Simulation summary

r²SCAN run on 4H-SiC/amorphous Zn₀.₈Ba₀.₂O interface (remark: a learned potential made the glass) finished: gate dielectric density = 5.286 g cm⁻³, electronic dielectric constant of the gate insulator = 3.859